{"formula": "MoSTe", "sg": "R3m", "case": "2D sheet, 1L", "xc": "DFT-LDA", "remark": "doubtful", "electron affinity [eV]": 3.58}
{"formula": "ZnSnN2", "sg": "R3m", "case": "(11-20) surface, 8.5 Å film", "xc": "MACE-MPA-0 (machine-learned potential)", "surface energy [J/m²]": 1.06}
{"formula": "Sn2SiGe3N8", "sg": "Pm", "xc": "HSE06 hybrid DFT", "calculated band gap [eV]": 2.81}
{"formula": "SrCO3", "sg": "Pnma", "xc": "PBE0@PBE", "calculated smallest direct gap [eV]": 7.204}